Computed values

According to r²SCAN, CaRh2Zn9 [I41/amd] has a formation energy per atom of -0.34 eV atom⁻¹.
At the r²SCAN level, CoNiIr₂ [I4̄m2] shows a formation energy per atom of 0.02 eV atom⁻¹.
According to r2SCAN+rVV10, lithium yttrium bromide [C2/c] has a formation energy per atom of -1.89 eV atom⁻¹.
At the r²SCAN level, Eu₅V₃O₇S₆ [Pmmn] shows a formation energy per atom of -2.46 eV atom⁻¹.
At the r²SCAN level, Mg₃RhCu [Cmcm] shows a formation energy per atom of -0.26 eV atom⁻¹.
According to r2SCAN+U, Li₂AcPuO₆ [R3̄] has a formation energy per atom of -2.71 eV atom⁻¹.
At the r²SCAN level, titanium [R3̄m] shows a formation energy per atom of 0.04 eV atom⁻¹.
According to r2SCAN+rVV10, Ba₂PtBi₆ [P3̄m1] has a formation energy per atom of -0.54 eV atom⁻¹.
At the r2SCAN+rVV10 level, C2H6Br3InSe [Pnma] shows a formation energy per atom of -0.41 eV atom⁻¹.
At the r²SCAN level, Mn₅Pt₆Ga [Immm] shows a formation energy per atom of -0.73 eV atom⁻¹.
According to r²SCAN, HfZr₂N [R3̄m] has a formation energy per atom of -0.96 eV atom⁻¹.
At the r²SCAN level, Li₂CaZnF₆ [R3] shows a formation energy per atom of -3.27 eV atom⁻¹.
At the r²SCAN level, BaGaAlO4 [C2] shows a formation energy per atom of -2.88 eV atom⁻¹.
According to r²SCAN, Mg₃Ag₄Al₂ [C2/m] has a formation energy per atom of -0.11 eV atom⁻¹.
According to r²SCAN, La₂RhGe₂ [C2/m] has a formation energy per atom of -0.93 eV atom⁻¹.
At the r²SCAN level, Y₄AgSeS₂ [P2/m] shows a formation energy per atom of -1.67 eV atom⁻¹.